Calculated properties

crystal & symmetry & system & method & remark & result \\
\hline
AgSc5S8 & F-43m, cubic & - & r²SCAN & - & elastic shear modulus 23 GPa; Young modulus 64 GPa \\
Ag2CdGeTe2Se2 & C2 & - & r²SCAN & - & volume 29.2 Å³ per atom \\
LaIrGe3 & I4mm, tetragonal & (110) slab & r²SCAN & - & E_surf 1.19 J/m² \\
Hf15ReO32 & P1 & (010) surface & r²SCAN & may be polar & E_surf 1.77 J/m² \\